First-principles data

## trigonal MgSe3Zn2 (space group #156)
PBEsol results
elastic-constant Debye temperature T_D: 255.6 K

## orthorhombic O4SnZn2 (space group #55)
PBEsol results
enthalpy of formation: -1.6 eV per atom

## trigonal GaInN2 (space group #156)
MACE-MPA-0 (machine-learned potential) results
cell volume per atom: 14 Å^3/atom

## rhombohedral C5Hf2Mo3 (space group #166), +3% equibiaxial strain in (0001), other strain components zero
PBEsol results
average nearest-neighbor distance: 2.239 Å
smallest first-neighbour distance of carbon: 2.185 Å
longest C bond length in the first coordination shell: 2.317 Å